First-principles data

formula  symmetry  theory  remark  result
Ga3O3(PO4)  R3m  HSE06  or more  minimum vertical separation between the two lowest conduction bands near the CBM (HSE06) 3 eV
Rh2O3(II)-type diindium trioxide  -  HSE06  or more  minimum vertical separation between the two lowest conduction bands near the CBM (HSE06) 3 eV
Mg2ZnO3  Immm  HSE06  or more  minimum vertical separation between the two lowest conduction bands near the CBM (HSE06) 3 eV; minimum vertical separation between the two lowest conduction bands near the CBM (HSE06, up to 5 eV) 5.00 eV
CdAu₂SiO₄  I4̄, #82  HSE06  or more  minimum vertical separation between the two lowest conduction bands near the CBM (HSE06) 3 eV
cubic strontium tin oxide  Pm3̄m, #221  HSE06  or more  minimum vertical separation between the two lowest conduction bands near the CBM (HSE06) 3 eV
corundum-type gallium sesquioxide  -  HSE06  or more  minimum vertical separation between the two lowest conduction bands near the CBM (HSE06) 3 eV
cadmium carbodiimide (CdCN₂)  R3̄m, #166  HSE06  or more  minimum vertical separation between the two lowest conduction bands near the CBM (HSE06) 3 eV